Calculated properties

With r²SCAN+rVV10, we obtain for CsCrP₂O₂Se₅ (space group P1, no. 1) a net spin moment of 0.00 Bohr magnetons per atom.
Calculations on Ba₂ScIrO₆ (space group Fm3̄m, no. 225) with r2SCAN meta-GGA yield a net spin moment of 0.20 Bohr magnetons per atom.
Calculations on K₂NaGdF₆ (space group Fm3̄m, no. 225) with r2SCAN meta-GGA yield a net spin moment of 0.70 Bohr magnetons per atom.
Calculations on Ba₂AmOsO₆ (space group Fm3̄m, no. 225) with r2SCAN meta-GGA yield a net spin moment of 0.30 Bohr magnetons per atom.
Calculations on K₃Cu₂NiF₉ (space group P3̄m1, no. 164) with r²SCAN+U yield a net spin moment of 0.00 Bohr magnetons per atom.
Calculations on La₅Cu₂Ge (space group I4/mcm, no. 140) with r2SCAN meta-GGA yield a net spin moment of 0.09 Bohr magnetons per atom.
Calculations on Cs₃CeNp₃S₈ (space group R3̄m, no. 166) with r²SCAN+rVV10 yield a net spin moment of 0.80 Bohr magnetons per atom.
With r2SCAN meta-GGA, we obtain for RhPd₆Cu (space group P4/mmm, no. 123) a net spin moment of 0.42 Bohr magnetons per atom.
Calculations on Hf₃Fe₄Ge₄ (space group Immm, no. 71) with r2SCAN meta-GGA yield a net spin moment of 0.00 Bohr magnetons per atom.
Calculations on Ba₁₂GaSi₃S₂₀ (space group Pm, no. 6) with r²SCAN+rVV10 yield a net spin moment of 0.00 Bohr magnetons per atom.
Calculations on KNaCo₂Cl₆ (space group C2/c, no. 15) with r²SCAN+U+rVV10 yield a net spin moment of 0.00 Bohr magnetons per atom.
Calculations on BaCo(SeO₃)₂ (space group Pnma, no. 62) with r²SCAN+U yield a net spin moment of 0.00 Bohr magnetons per atom.
Calculations on RbCoF3 (space group Pm-3m) with r²SCAN+U yield a net spin moment of 0.00 Bohr magnetons per atom.
With r2SCAN meta-GGA, we obtain for Ta6Fe5Ni (space group Immm) a net spin moment of 0.38 Bohr magnetons per atom.
Calculations on Tl4PaS4 (space group C2/m) with r²SCAN+rVV10 yield a net spin moment of 0.00 Bohr magnetons per atom.
Calculations on ScZrFe4 (space group F-43m) with r2SCAN meta-GGA yield a net spin moment of 1.16 Bohr magnetons per atom.